Computed values

When CN-precovered Ru(0001) (3.9 CN per nm²) with adsorbed C2 (slab area 1.02 × 10⁻¹⁴ cm² per cell) is calculated with rev-vdW-DF2 (remark: this method missed its lab check on clean surfaces), the formation energy relative to CH₄(g) and H₂(g) is 3.63 eV and the weakening of adsorption relative to the clean surface (positive if weaker) is 0.68 eV.